Calculated properties

silica (C2), Si_i (q = 0), 24-atom cell, O-rich by PBE+D3 (remark: doubtful: it includes the strain energy of another functional's geometry) → defect formation energy 11.36 eV
Ti5CN4 (C2/m), V_Ti (q = 0) (next to 6 N), 30-atom cell, from the pure elements by LDA (remark: doubtful: it includes the strain energy of another functional's geometry) → defect formation energy 4.58 eV
Mo3S4SeTe (Cm), Te_i (q = 0), 27-atom cell, from the pure elements by LDA (remark: doubtful: it includes the strain energy of another functional's geometry) → defect formation energy 4.07 eV
1T-hafnium disulfide, S_i (q = 0), 27-atom cell, S-rich by PBE+rVV10L (remark: doubtful: it includes the strain energy of another functional's geometry) → defect formation energy 1.79 eV